First-principles data

Sr-Au-Ga-Sn compound SrAuGa$_2$Sn in Imm2, no. 44, (100)-oriented surface, 8.7 Å film
functional: mBEEF
remark: doubtful: it includes the strain energy of another functional's geometry
γ$_{surf}$: 0.75 J/m²